According to HISS, the (010) surface of MoPtPd (Imm2) (9.8 Å film) (remark: doubtful: it includes the strain energy of another functional's geometry) has an E_surf of 2.9 J/m^2.
At the HSE06 level, the (100) SrPtZn surface (P4/nmm) (film 10.8 angstroms in thickness) (remark: doubtful: it includes the strain energy of another functional's geometry) shows an E_surf of 0.8 J/m^2.
According to PBEsol, the (110) zircon dysprosium vanadate surface (film 7.6 angstroms in thickness) (remark: doubtful: the run may have ended in a false, metastable or unconverged electronic or spin state) has an E_surf of 0.7 J/m^2.
At the HSE06 level, the (010) surface of Ba4TeI4 (C2/m) (7.3 Å film) (remark: doubtful: it includes the strain energy of another functional's geometry) shows an E_surf of 0.3 J/m^2.
At the r2SCAN level, the (11-20) SrIrZnSn surface (R3m) (film 4.4 angstroms in thickness) shows an E_surf of 0.9 J/m^2.
According to r2SCAN+D4, the (100) surface of MgAc2O4 (I4/mmm) (5.9 Å film) has an E_surf of 1.5 J/m^2.
At the LDA level, the (110) Ba2MgBi2 surface (Cmc21) (film 19.2 angstroms in thickness) (remark: doubtful: it includes the strain energy of another functional's geometry) shows an E_surf of 0.8 J/m^2.
According to HSE06, the (100) surface of Ti2Pd2Ag (P4/mbm) (3.7 Å film) (remark: doubtful: it includes the strain energy of another functional's geometry) has an E_surf of 1.7 J/m^2.
According to r2SCAN+SOC, the (11-20) SrMgZn2Ge2 surface (P-3m1) (film 6.4 angstroms in thickness) (remark: doubtful: it includes the strain energy of another functional's geometry) has an E_surf of 0.8 J/m^2.
At the r2SCAN level, the (110) TlCuZrSe3 surface (Cmcm) (film 7.4 angstroms in thickness) shows an E_surf of 0.4 J/m^2.
According to HISS, the (100) TaNiP surface (Pnma) (film 12.1 angstroms in thickness) (remark: doubtful: it includes the strain energy of another functional's geometry) has an E_surf of 2.9 J/m^2.
According to PBEsol, the (110) surface of Sr3In4Ge2 (C2/m) (17.2 Å film) has an E_surf of 0.7 J/m^2.
According to r2SCAN, the (010) PdGa3Sn surface (P21/m) (film 7.8 angstroms in thickness) has an E_surf of 0.7 J/m^2.
According to PBEsol, the (10-11) Hf5N4 surface (R-3m) (film 11.0 angstroms in thickness) (remark: doubtful: the cells may differ in a second way, such as a distortion that only some of them made, so their differences needn't come from the stated change) has an E_surf of 2.3 J/m^2.
According to HSE06, the (001) surface of WCr (P4/nmm) (6.0 Å film) (remark: doubtful: it includes the strain energy of another functional's geometry) has an E_surf of 4.2 J/m^2.
According to PBEsol, the (110) MgTiCuIn surface (P4mm) (film 8.5 angstroms in thickness) has an E_surf of 1.2 J/m^2.
According to r2SCAN, the (001) TiVN surface (P21/c) (film 8.6 angstroms in thickness) has an E_surf of 2.9 J/m^2.
At the MACE-MPA-0 (machine-learned potential) level, the (001) V2MoGe6 surface (C222) (film 19.7 angstroms in thickness) shows an E_surf of 1.0 J/m^2.
At the LDA level, the (010) Sc3NiCu2 surface (Cmmm) (film 13.4 angstroms in thickness) (remark: doubtful: it includes the strain energy of another functional's geometry) shows an E_surf of 1.5 J/m^2.
At the PBEsol level, the (001) TaPt2 surface (I4/mmm) (film 8.4 angstroms in thickness) shows an E_surf of 2.6 J/m^2.
At the rev-vdW-DF2 level, the (11-20) surface of LiAuH2 (R-3m) (4.7 Å film) (remark: doubtful: it includes the strain energy of another functional's geometry) shows an E_surf of 0.5 J/m^2.
According to OFR2, the (010) Ca2Ga3Al surface (Cm) (film 9.0 angstroms in thickness) (remark: doubtful: it includes the strain energy of another functional's geometry) has an E_surf of 1.0 J/m^2.
According to r2SCAN+rVV10, the (110) ZrPdIn2 surface (Cmcm) (film 8.1 angstroms in thickness) has an E_surf of 1.7 J/m^2.
At the GAM level, the (110) Nb2VMo surface (Fm-3m) (film 8.9 angstroms in thickness) (remark: doubtful: it includes the strain energy of another functional's geometry) shows an E_surf of 2.8 J/m^2.
At the PBEsol+SOC level, the (110) FeCo5 surface (P4/mmm) (film 3.5 angstroms in thickness) shows an E_surf of 2.8 J/m^2.
At the PBEsol level, the (11-20) surface of BaLaPd2Sb2 (P-3m1) (4.6 Å film) shows an E_surf of 0.9 J/m^2.
At the BEEF-vdW level, the (100) surface of Pd4BiAs3 (Imm2) (9.7 Å film) (remark: doubtful: it includes the strain energy of another functional's geometry) shows an E_surf of 0.7 J/m^2.
At the LDA level, the (11-20) InGa4N2As3 surface (R3m) (film 7.4 angstroms in thickness) (remark: doubtful: it includes the strain energy of another functional's geometry) shows an E_surf of 0.2 J/m^2.
According to r2SCAN, the (101) Sc3PdGa2 surface (P4/mmm) (film 12.6 angstroms in thickness) has an E_surf of 1.6 J/m^2.
At the PET-OMat-S (machine-learned potential) level, the (110) MnFe4Ni5 surface (P4/m) (film 11.7 angstroms in thickness) shows an E_surf of 2.5 J/m^2.
At the SevenNet-0 (machine-learned potential) level, the (110) TiNbCN surface (I41md) (film 9.2 angstroms in thickness) shows an E_surf of 2.4 J/m^2.
At the optB86b-vdW level, the (10-11) MnSn surface (P6/mmm) (film 7.4 angstroms in thickness) (remark: doubtful: it includes the strain energy of another functional's geometry) shows an E_surf of 1.7 J/m^2.